Calculated properties

[DLPNO-CCSD(T)/CBS//B3LYP-D4 plus ωB97M-V/SMD solvation with no outer waters] reaction [TeF₂(OH)₂] + HF ⇌ [TeF₃(OH)] + H₂O in aqueous solution (remark: not checked against measurements, and ωB97M-V/SMD's mean absolute error on binding constants is 9.3 log units): log K at 25 °C = 0.3
[RPBE//rev-vdW-DF2] chd adsorbed on Rh(111) precovered with 2.5 Me-amd per nm², 1.57 nm² cell, Me-amd: N,N'-dimethylacetamidinate, chd: 1,3-cyclohexadiene (remark: the same calculation in rev-vdW-DF2 missed its lab check on clean surfaces; the clean surface's cell may differ in width): adsorption energy relative to that on the clean surface (positive = destabilized) = 1.97 eV
[ωB97M-V//r2SCAN+rVV10] SiMe4 adsorbed on fluorinated rutile TiO2(110), with 5.2 terminal F and 5.2 bridging F per nm², coverage 0.87 per nm², intact (remark: not checked against measurements; depends on the slab's thickness; the surface is metastable, as it has a lower form): ΔE_ads (negative means binding) = -0.38 eV
[r2SCAN ΔSCF on r2SCAN+rVV10 geometries] F-terminated monoclinic HfO₂(001) (7.6 bridging F/nm²), C atom (bonded to H and 3 F) of intact adsorbed CHF3, surface coverage 0.95 nm⁻² (remark: not checked against measurements; one of several forms of this termination; the surface is metastable, as it has a lower form): C 1s initial-state CLS relative to the C bonded to H and 3 F in the free CHF₃ molecule = 0.59 eV
[HSE06 ΔSCF on r2SCAN geometries] cubic carbon (C) (Fd3̄m), substitutional Pt dopant (Pt_C), charge 0, atom: C with 3 C at 1.43 to 1.53 Å and 1 Pt at 1.84 Å, 1.8 Å from the defect (remark: such values missed their lab check; the ground state's spin is unsure; one k-point can split like atoms by about 0.3 eV): C 1s XPS chemical shift relative to the defect-free host = -2.07 eV
[r2SCAN] wz-GaN:Mg,Ti with 16.7% Mg and 16.7% Ti as percentages of all cation sites, (0001) film, +2% epitaxial strain, one Ga₃₂Mg₈Ti₈N₄₈ SQS supercell (remark: not checked against measurements): ε_11^S (static, ⊥ c) = 11.46, low-frequency dielectric constant for E ∥ c, clamped cell = 13.32
[PBE0-D3(BJ)//ωB97X-D3(BJ)] metathesis reaction SiH₂ClCH₃ + Al(CH₃)₃ → SiH₂(CH₃)₂ + Al(CH₃)₂Cl in the gas phase (remark: not checked against measurements): enthalpy of reaction at 298 K = -74.0 kJ/mol
[r2SCAN+rVV10] V_O near the a-La₂O₃/a-SiO₂ interface, 1.2 Å into the amorphous SiO2 from interface 1, total charge 0, reaction: Si-Si + HF → Si-F + H-Si (remark: one path at one site in one model; may include a change elsewhere in the stack; not checked against measurements): forward activation energy = 1.53 eV
[LAK on r2SCAN geometries] amorphous gallium zinc oxide with an atomic Ga:Zn ratio of 5:1, O atom (bonded to 2 Ga and 1 Zn; 2.98 Å from the defect) at interstitial H (charge -1; as a hydroxyl; nearest metals Ga at 2.3 Å, Ga at 2.3 Å, Zn at 3.0 Å, Ga at 3.0 Å and Ga at 3.1 Å) (remark: such values missed their lab check; a learned potential made the glass; the structure isn't a minimum in HSE06; metals trap two of the electrons): ¹⁷O quadrupole coupling C_Q (eQV_zz/h) = 5.60 MHz
[r2SCAN+rVV10] α-cristobalite SiO2(101) with 4.9 single silanols per nm², band of the bend of OH bonded to Si (mixed with the bend of OH bonded to Ge; the highest in wavenumber of 3 such; one mode per cell) at the reacting site before the step Ge-O-H* + Hf(NMe2)4 → Ge-O-Hf(NMe2)3* + HNMe2 (earlier: GeCl4 binds at O-H and loses Cl as HCl, then H2O replaces the grafted group's Cl with OH, releasing HCl (three times)), 1.6 nm² cell (remark: not checked against measurements): out-of-plane IR intensity per cell = 20 km/mol
[HSE06 + transition-state theory with r2SCAN prefactors] O vacancy in amorphous In–Ga–Zn–O with a cation ratio In:Ga:Zn of 1:1:4, 156-atom cell, configuration 4 (remark: a learned potential made the glass; not checked against measurements; corrected for the glass's own relaxation): lg(D / cm² s⁻¹) at 100 °C, Fermi level at E_C, with trapping at charge 0 = -20.3, lg(D / cm² s⁻¹) at 200 °C, Fermi level at E_C, with trapping at charge 0 = -16.4
[HSE06 on r2SCAN geometries] amorphous In-Zn oxide (In:Zn = 5:1), O atom (bonded to 4 In; 3.09 Å from the defect) at an O vacancy holding two H (charge +2; as one H on metal and a hydroxyl; the missing O was bonded to 3 In; nearest metals In at 2.0 Å, In at 2.3 Å, In at 2.7 Å, Zn at 2.8 Å and In at 3.5 Å) (remark: such values missed their lab check; a learned potential made the glass): ¹⁷O quadrupole coupling C_Q (eQV_zz/h) = -2.03 MHz
[G0W0@ωB97X-D3(BJ)//ωB97X-D3(BJ)] gaseous Hf(iPr)Cl3, name: trichloro(isopropyl)hafnium (remark: not checked against measurements): binding energy of the occupied level numbered 1 from the HOMO, degenerate sets counted once = 9.6 eV, binding energy of the occupied level numbered 2 from the HOMO, degenerate sets counted once = 11.9 eV, binding energy of the occupied level numbered 3 from the HOMO, degenerate sets counted once = 12.2 eV, binding energy of the occupied level numbered 4 from the HOMO, degenerate sets counted once = 12.5 eV, binding energy of the occupied level numbered 5 from the HOMO, degenerate sets counted once = 12.5 eV, binding energy of the occupied level numbered 6 from the HOMO, degenerate sets counted once = 12.7 eV
[HSE06] polar orthorhombic (Pca21) Hf0.5Zr0.5O2 with Sc on 3.12% of the cation sites and F on 1.56% of the anion sites, stress-free, one quasi-random Zr16Hf15ScO63F cell (remark: not checked against measurements): calculated VBM–CBM gap (counting any defect levels) = 5.72 eV
[ωB97M-V/SMD//B3LYP-D4] the aqueous oxidation of the Si-Si bond of Si(OSiH3)(SiH3)2-SiH3 (a cluster model of silicon under its native oxide) by HO2⁻, 3 further explicit waters, etchant at 1 mol/L, multistep oxidation (remark: this method missed its lab check): gas-phase electronic contribution to the activation free energy at 25 °C = 21.6 kJ/mol, continuum solvation contribution to ΔG‡ at 25 °C = -0.3 kJ/mol, zero-point energy contribution to the Gibbs free energy of activation at 25 °C = -3.3 kJ/mol, thermal enthalpy component of the free energy barrier at 25 °C = -1.5 kJ/mol, −TΔS‡ at 25 °C = 4.3 kJ/mol
[HSE06 on r2SCAN geometries] amorphous In-Ga-Zn oxide (In:Ga:Zn = 2:3:1), O atom (bonded to 2 In and 1 Ga; to 2 In, 1 Ga and 1 Zn without the defect; 2.85 Å from the defect) at an O vacancy (charge 0; the missing O was bonded to 2 In, 1 Ga and 1 Zn; nearest metals Zn at 1.4 Å, In at 1.8 Å, In at 2.3 Å, Ga at 2.7 Å and Ga at 3.8 Å) (remark: such values missed their lab check; a learned potential made the glass): ¹⁷O quadrupole coupling C_Q (eQV_zz/h) = 4.83 MHz
[ωB97X-D3(BJ)] gaseous Hf(CH2SiH2CH2SiH2(cyclo[CHCHCHCHC(CH3)]))(CH3O)(MeCp)(CH3): μ_tot = 1.94 D
[LAK on r2SCAN geometries] R3m phase of InGaZnO₄ with cerium impurities occupying 6.25% of the gallium lattice sites (7.7×10²⁰ per cm³), layered Ga/Zn ordering, periodically repeated neutral impurities, r2SCAN lattice of the pure host crystal, spin-orbit coupling not included (remark: not checked against measurements; its carriers are neither clearly free nor bound; the conduction band edge is ill-defined): doping-induced conduction band edge shift ΔE_c for the lowest split level (majority spin) = 0.054 eV, fraction of the majority-spin conduction-band-edge spectral weight in the lowest of its split levels = 84 %, majority-spin energy shift due to doping of the second-lowest-lying level of the split conduction band bottom = 0.603 eV, SW of the second-lowest conduction-band-edge sublevel, majority spin = 11 %
[r2SCAN+rVV10] vacancy-compensated Li-doped Hf₀.₅Zr₀.₅O₂ (monoclinic, P21/c) with 6.25% Li on cation sites and 4.69% vacancies on O sites, zero external stress, random alloy modelled by one Hf₁₅Zr₁₅Li₂O₆₁ SQS: CN_eff(Li) = 4.3, average bond length of Li = 2.043 Å, CN_eff(Hf) = 6.5, average bond length of Hf = 2.116 Å, CN_eff(Zr) = 6.4, average bond length of Zr = 2.129 Å
[r2SCAN on r2SCAN+rVV10 geometries] isolated slab with 6 metal-atom layers built from bulk ferroelectric Pca21 Hf₀.₅Zr₀.₅O₂ in the (001) orientation, polar axis c, Hf and Zr in alternate planes, 1×2 cell, with 2 × (OH⁻ added on the positive face and H⁺ added on the negative face), doped with 1 N for O and 1 F for O per 53 Å² cell, dopants in the outermost cation layer at the polarization's negative face (remark: not checked against measurements): N solution energy with HF and NH₃ as sources and H₂O as sink = 0.118 eV per N
[r2SCAN] cubic ordered Ga₀.₇₅Al₀.₂₅P (P4̄3m), interstitial Pt (Ptᵢ), alloy with an ordered atomic arrangement (remark: the spin is unsure; a lower state may be missing): number of unpaired electrons in the +2 charge state = 0.0, number of unpaired electrons in the +1 charge state = 1, number of unpaired electrons in the 0 charge state = 0.0, Pt local moment for q = +1 (PAW sphere) = 0.19 μB
[CCSD(T) with measured sublimation enthalpies and rev-vdW-DF2's formation energy of the solid] the reaction PtF6(g) + 5/4 Si2H6(g) → PtSi(s) + 3/2 SiF4(g) + 15/4 H2(g): ΔH_r at 298 K = -21.56 eV
[rev-vdW-DF2//r2SCAN+rVV10] m-ZrO₂(1̄11) surface, adsorbate-free, reaction InMe3 → InMe2* + Me* (dissociative adsorption), lateral cell size 1.33 nm² (remark: not checked against measurements): binding energy of the reactant to the surface (negative if bound) = -1.18 eV, energy change on forming the product from the separated reactants = -1.00 eV, reaction energy from separated reactants to product at the most stable site found = -1.04 eV
[HSE06-D3(BJ)//r2SCAN+rVV10] otherwise clean Si0.5Ge0.5(001)-2×1, strained to the lattice of Si (−2.0%), reaction SnH2* → SnH* + H* (decomposition of an adsorbed fragment; the group's H moves to a surface Si atom that is two bonds from its site) bridging the two atoms of one dimer (Si and Si), 2.36 nm² cell (remark: r2SCAN+rVV10 missed its lab check on barriers; may be too high, as neighbouring dimers tilt alike at a saddle; may include a dimer's change of tilt; one random arrangement of the alloy): E_act = 0.54 eV, reverse barrier = 1.13 eV